Calculated properties

[HSE06] Si (elemental silicon), hydrogen–tin defect pair (H_i–Sn_Si), charge 0, spin 1/2, about C3v symmetry, nucleus: H with 1 Si at 1.56 Å, part of the defect, 4.39 Å from the atom with the most spin (remark: this charge is never the stable one; sensitive to the k-mesh; rough, as it's sensitive to the k-mesh): ¹H isotropic hyperfine coupling constant = 165 MHz, ¹H dipolar hyperfine coupling T (A∥ = a_iso + 2T) = 0.21 MHz
[HSE06] InGaZnO4 (indium gallium zinc oxide) (space group P2/m), hydrogen–lithium defect pair (H_i–Li_Zn), Ga and Zn ordered in rows, charge +1, spin 1/2, about C1 symmetry, nucleus: H with 1 O at 0.99 Å and 1 Li at 1.82 Å, part of the defect, 3.1 Å from the atom with the most spin: ¹H isotropic hyperfine coupling constant = 0.01 MHz, ¹H dipolar hyperfine coupling T (A∥ = a_iso + 2T) = 1.99 MHz, spin density integrated over the atom's Voronoi cell = -0.001 electrons
[DD-PBE0 on HSE06 geometries] 4H-carborundum, hydrogen–chlorine defect pair (H_i–Cl_C), 4H polytype, charge -1, spin 1/2, on the hexagonal site of C, about C1 symmetry, nucleus: H with 1 Si at 1.49 Å, part of the defect, 5.26 Å from the atom with the most spin: ¹H isotropic hyperfine coupling constant = -0.22 MHz, ¹H dipolar hyperfine coupling T (A∥ = a_iso + 2T) = 0.26 MHz, spin density integrated over the atom's Voronoi cell = 0.000 electrons
[DD-PBE0 on HSE06 geometries] hexagonal La2O3 (space group P-3m1), interstitial H next to interstitial H, charge -1, spin 1/2, about C2 symmetry, nucleus: H with 6 O at 2.55 to 2.56 Å and 6 La at 2.63 to 2.66 Å, part of the defect, 3.96 Å from the atom with the most spin (remark: this charge is never the stable one): ¹H isotropic hyperfine coupling constant = 1.24 MHz, ¹H dipolar hyperfine coupling T (A∥ = a_iso + 2T) = 1.07 MHz, spin density integrated over the atom's Voronoi cell = 0.000 electrons
[DD-PBE0 on HSE06 geometries] β-trisilicon tetranitride, hydrogen–boron defect pair (H_i–B_Si), charge -1, spin 1/2, about C1 symmetry, nucleus: H with 3 N at 2.35 to 2.50 Å and 2 Si at 2.57 to 2.63 Å, part of the defect and with the most spin (remark: this charge is never the stable one): ¹H isotropic hyperfine coupling constant = 1355 MHz, ¹H dipolar hyperfine coupling T (A∥ = a_iso + 2T) = -1.24 MHz, spin density integrated over the atom's Voronoi cell = 0.798 electrons
[r²SCAN on HSE06 geometries] zinc-blende GaAs (space group F-43m), vacancy of As next to interstitial H, charge +1, spin 1/2, about Cs symmetry, nucleus: H with 1 Ga at 1.60 Å, part of the defect, 2.79 Å from the atom with the most spin (remark: this charge is never the stable one): ¹H isotropic hyperfine coupling constant = 25.9 MHz, ¹H dipolar hyperfine coupling T (A∥ = a_iso + 2T) = 5.24 MHz, spin density integrated over the atom's Voronoi cell = 0.090 electrons
[r²SCAN on HSE06 geometries] β-gallia, hydrogen–vacancy defect pair (H_i–Vac_Ga), charge -1, spin 1/2, on the Ga site with 4 O at a mean 1.84 Å, about Cs symmetry, nucleus: H with 1 O at 0.97 Å, part of the defect, 6.45 Å from the atom with the most spin: ¹H isotropic hyperfine coupling constant = 0.00 MHz, ¹H dipolar hyperfine coupling T (A∥ = a_iso + 2T) = 0.33 MHz, spin density integrated over the atom's Voronoi cell = 0.000 electrons
[r²SCAN on HSE06 geometries] sinoite (disilicon dinitride oxide), hydrogen–boron defect pair (H_i–B_Si), charge +1, spin 1/2, about C1 symmetry, nucleus: H with 1 N at 1.03 Å, part of the defect, 3.07 Å from the atom with the most spin: ¹H isotropic hyperfine coupling constant = 0.20 MHz, ¹H dipolar hyperfine coupling T (A∥ = a_iso + 2T) = 1.63 MHz, spin density integrated over the atom's Voronoi cell = 0.000 electrons
[PBEsol on HSE06 geometries] quartz (silicon(IV) oxide) (space group P3221), hydrogen–boron defect pair (H_i–B_Si), charge +1, spin 1/2, about C1 symmetry, nucleus: H with 1 O at 0.98 Å, part of the defect, 2.92 Å from the atom with the most spin (remark: HSE06, which gave the structure, may spread the hole too far): ¹H isotropic hyperfine coupling constant = 0.12 MHz, ¹H dipolar hyperfine coupling T (A∥ = a_iso + 2T) = 1.94 MHz, spin density integrated over the atom's Voronoi cell = -0.001 electrons
[r²SCAN on HSE06 geometries] wurtzite GaN (space group P63mc), interstitial H next to interstitial N, charge +1, spin 1/2, about C1 symmetry, nucleus: H with 1 N at 1.03 Å, part of the defect, 1.92 Å from the atom with the most spin: ¹H isotropic hyperfine coupling constant = -15.2 MHz, ¹H dipolar hyperfine coupling T (A∥ = a_iso + 2T) = 8.65 MHz, spin density integrated over the atom's Voronoi cell = 0.012 electrons
[PBEsol on HSE06 geometries] h-boron nitride (space group P63/mmc), hydrogen–vacancy defect pair (H_i–Vac_N), at the measured lattice, charge -1, spin 1/2, about Cs symmetry, nucleus: H with 1 B at 1.17 Å, part of the defect, 2.28 Å from the atom with the most spin: ¹H isotropic hyperfine coupling constant = 6.37 MHz, ¹H dipolar hyperfine coupling T (A∥ = a_iso + 2T) = 3.27 MHz, spin density integrated over the atom's Voronoi cell = 0.037 electrons
[r²SCAN on HSE06 geometries] MgO (magnesium monoxide), hydrogen–hydrogen defect pair (H_i–H_i), charge +1, spin 1/2, about D2h symmetry, nucleus: H with 1 O at 1.11 Å, 1 H at 1.27 Å and 2 Mg at 1.91 Å, part of the defect, 1.11 Å from the atom with the most spin, mean of 2 alike (remark: this charge is never the stable one): ¹H isotropic hyperfine coupling constant = 154 MHz, ¹H dipolar hyperfine coupling T (A∥ = a_iso + 2T) = 43.9 MHz, spin density integrated over the atom's Voronoi cell = 0.201 electrons
[DD-PBE0 on HSE06 geometries] AlN (aluminium nitride), hydrogen–oxygen defect pair (H_i–O_N), charge +1, spin 1/2, about Cs symmetry, nucleus: H with 3 Al at 1.96 to 2.02 Å and 3 N at 2.08 to 2.14 Å, part of the defect and with the most spin (remark: this charge is never the stable one): ¹H isotropic hyperfine coupling constant = 1108 MHz, ¹H dipolar hyperfine coupling T (A∥ = a_iso + 2T) = 2.60 MHz, spin density integrated over the atom's Voronoi cell = 0.526 electrons
[r²SCAN on HSE06 geometries] ZnO (zinc monoxide), hydrogen–copper defect pair (H_i–Cu_Zn), charge +1, spin 1/2, about Cs symmetry, nucleus: H with 1 O at 0.96 Å and 1 Cu at 1.99 Å, part of the defect, 1.99 Å from the atom with the most spin: ¹H isotropic hyperfine coupling constant = 0.55 MHz, ¹H dipolar hyperfine coupling T (A∥ = a_iso + 2T) = 4.72 MHz, spin density integrated over the atom's Voronoi cell = -0.009 electrons
[DD-PBE0 on HSE06 geometries] monoclinic HfO2 (space group P21/c), N on O's site next to interstitial H, charge +1, spin 1/2, on the O site with 3 Hf at a mean 2.08 Å, about C1 symmetry, nucleus: H with 1 N at 1.03 Å and 1 Hf at 2.47 Å, part of the defect, 1.03 Å from the atom with the most spin (remark: this charge is never the stable one): ¹H isotropic hyperfine coupling constant = -44.6 MHz, ¹H dipolar hyperfine coupling T (A∥ = a_iso + 2T) = 24.7 MHz, spin density integrated over the atom's Voronoi cell = 0.041 electrons
[PBEsol on HSE06 geometries] sapphire (aluminium oxide), hydrogen–vacancy defect pair (H_i–Vac_Al), charge 0, spin 1, about C1 symmetry, nucleus: H with 1 O at 0.98 Å, part of the defect, 3.22 Å from the atom with the most spin (remark: the ground state is unsure): ¹H isotropic hyperfine coupling constant = -0.13 MHz, ¹H dipolar hyperfine coupling T (A∥ = a_iso + 2T) = 1.64 MHz, spin density integrated over the atom's Voronoi cell = 0.003 electrons